We ran DFT-PBEsol on Ni2PdIn2 (space group P3m1) (on the lattice of Ni2CuIn2) and found that its electronic density of states near the Fermi level (within about 0.2 eV) is 0.545 states/eV per atom, its Hill-averaged shear modulus G_H is 45.47 GPa, its Hill Young's modulus E_H is 124.1 GPa, its elastic modulus C11 is 205.6 GPa, its elastic modulus C12 is 132.0 GPa and its elastic modulus C13 is 99.48 GPa.

When Y2Ni3 (space group #64) is calculated with r2SCAN+rVV10, the electronic density of states near the Fermi level (within about 0.2 eV) is 0.680 states/eV per atom.

We ran DFT-r2SCAN on Co2BiSbO6 (space group #148) (FM state) and found that its electronic density of states near the Fermi level (within about 0.2 eV) is 0.681 states/eV per atom, its spin polarisation of the electronic states near the Fermi level is -100 % and its maximum atom-resolved spin moment is 2.641 μ_B.

We ran DFT-PBEsol on CaCuAsF (space group #129) (remark: doubtful) and found that its electronic density of states near the Fermi level (within about 0.2 eV) is 0.369 states/eV per atom.

We ran DFT-PBEsol on LaTa2Ge2 (space group #139) (-1.5% biaxial strain parallel to (100)) and found that its electronic density of states near the Fermi level (within about 0.2 eV) is 0.341 states/eV per atom, its strain energy is 3.876 meV per atom and its average in-plane normal stress (+ tensile, − compressive) is -1.948 GPa.

When Co2AuCu2In (space group #156) is calculated with DFT-r2SCAN, the electronic density of states near the Fermi level (within about 0.2 eV) is 0.784 states/eV per atom, the spin polarisation of the electronic states near the Fermi level is -60.72 % and the maximum atom-resolved spin moment is 1.567 μ_B.

We ran SCAN on TiAgGa (space group #194) and found that its electronic density of states near the Fermi level (within about 0.2 eV) is 0.840 states/eV per atom.

When Zr4TaC3N2 (space group #166) is calculated with vdW-DF-C09, the electronic density of states near the Fermi level (within about 0.2 eV) is 0.232 states/eV per atom.